Simulation summary

Q: What does PBEsol give for Rb2Be2BrCl5 (Cm)?
A: The directionally averaged hole effective mass (harmonic mean) is 1.857 m₀, the Γ-point frequency of the computational cell's topmost phonon branch is 629.3 cm-1 and the formation energy referenced to the Cmc21 phases of RbBeCl3 and RbBeBr3 is 4.251 meV atom⁻¹.

Task: estimate the PBEsol result for post-aragonite SrCO3 (remark: doubtful).
Answer: directionally averaged hole effective mass (harmonic mean) 1.612 m₀

Q: What does PBEsol give for K5Li3O4 (potassium lithium oxide) (P-43m) (remark: doubtful)?
A: The directionally averaged hole effective mass (harmonic mean) is 6.732 m₀.

Task: estimate the r2SCAN result for SnGe4Si (Imm2) (remark: doubtful: the gap is so narrow that the bands may be inverted).
Answer: directionally averaged hole effective mass (harmonic mean) 0.050 m₀

Q: What does PBEsol give for MgHgO2 (magnesium mercury oxide) (P63/mmc)?
A: The directionally averaged hole effective mass (harmonic mean) is 1.361 m₀, the modulus of rigidity (Hill average) is 28.92 GPa, the polycrystalline Young's modulus (Hill) is 79.44 GPa, the C11 is 146.0 GPa, the C12 is 49.51 GPa and the C13 is 58.35 GPa.

Task: estimate the r2SCAN+rVV10 result for NaRbS (sodium rubidium sulfide) (P42/mmc).
Answer: directionally averaged hole effective mass (harmonic mean) 2.435 m₀

Task: estimate the r2SCAN+SOC result for K4Sr4AsPBi2 (I4mm) (remark: doubtful).
Answer: directionally averaged hole effective mass (harmonic mean) 1.069 m₀

Q: What does LDA give for MgZnSi2P4 (Cm) (remark: doubtful)?
A: The directionally averaged hole effective mass (harmonic mean) is 0.548 m₀.

Task: estimate the r2SCAN result for KNaLi2Be4SbP3 (Cm).
Answer: directionally averaged hole effective mass (harmonic mean) 0.327 m₀, modulus of rigidity (Hill average) 28.21 GPa, polycrystalline Young's modulus (Hill) 70.78 GPa, Γ-point frequency of the computational cell's topmost phonon branch 671.0 cm-1, Poisson's ratio ν_H in the Hill approximation 0.255 and polycrystalline longitudinal sound velocity 5.800 km s⁻¹

Q: What does r2SCAN+D3(BJ) give for Au2N2C2SO (Pm)?
A: The directionally averaged hole effective mass (harmonic mean) is 0.922 m₀, the modulus of rigidity (Hill average) is 4.95 GPa, the polycrystalline Young's modulus (Hill) is 13.48 GPa and the Poisson's ratio ν_H in the Hill approximation is 0.360.

Task: estimate the LDA result for RbAlC2O6 (R-3) (remark: doubtful).
Answer: directionally averaged hole effective mass (harmonic mean) 3.483 m₀

Q: What does r2SCAN+D3(BJ) give for PbSi5C6 (P-4m2) (remark: doubtful)?
A: The directionally averaged hole effective mass (harmonic mean) is 0.845 m₀.